An O atom (bonded to 2 Si at 1.62 to 1.71 Å with an angle of 167°; 3.8 Å from the defect's centre; 0.1 Å into the amorphous SiO2 from the interface) at a Si vacancy (charge -1; spin moment 1 μB; 3.4 Å into the Si0.75Ge0.25 from the interface) in a stack of SiO2 on (001)-oriented Si0.75Ge0.25 strained to match the silicon lattice was studied in PBEsol ΔSCF on HSE06 geometries (remark: atoms' shifts narrowly missed their lab check; one small model of the interface; the alloy is an ordered stand-in; atoms move off their sites; a bond of the stack has broken; the defect has rebonded away from its first site), where its O 1s initial-state shift referenced to the same atom without the defect equals -0.20 eV and its final-state term of ΔEB(O 1s) relative to the same atom in the defect-free model equals -0.50 eV. An O atom (neighbours Ga at 1.84 Å (which has 4 O), Zn at 2.00 Å (4 O), In at 2.07 Å (6 O)) in amorphous indium gallium zinc oxide with an atomic ratio of In:Ga:Zn = 1:2:1 (defect-free, quenched sample 6, 1 eV broadening, energy scale calibrated to ZnO's measured peak) was studied in LAK with a full core hole on r2SCAN geometries (remark: not checked against measurements; a learned potential made the glass), where its O K-edge σ_abs at peak 1 of 3 equals 0.97 Mb, its X-ray absorption cross-section σ at the 2nd of 3 O K-edge peaks equals 0.58 Mb and its O K-edge XANES intensity at the top of peak 3 of 3 (as a cross section) equals 0.39 Mb. The band of the umbrella of CH3 bonded to N (3 modes per cell) at the reacting site after the step N-H* + Hf(NEtMe)4 → N-Hf(NEtMe)3* + HNEtMe on Si(100)-(2×1) with 0.5 ML NH2 and 0.5 ML H (one of each on every dimer, NH2 all on one side of the row) (1.2 nm² cell) was studied in DFT-PBEsol (remark: not checked against measurements; the product may have lower forms), where its per-cell infrared absorption intensity for light polarized normal to the surface equals 1.9 km/mol. Within DFT-r2SCAN, a Ga atom (bonded to 4 O; 2.80 Å from the defect) at interstitial H (charge -1; as a hydroxyl; nearest metals In at 2.7 Å, Zn at 2.7 Å, Ga at 2.8 Å, Zn at 2.8 Å and Zn at 3.3 Å) in amorphous indium gallium zinc oxide with an atomic ratio of In:Ga:Zn = 5:1:6 (remark: not checked against measurements; a learned potential made the glass; it may ionize in a larger cell; metals trap two of the electrons, and in HSE06 such forms are almost never as stable as charge +1; without the cell's charged background, about 0.2 eV higher per unit of positive charge; with the core hole its sign may differ) is found to have an initial-state Ga 1s core-level shift (CLS) from the mean Ga binding energy in the defect-free film of 0.00 eV and an initial-state chemical shift of the Ga 1s XPS binding energy from the same atom's defect-free value of 0.01 eV.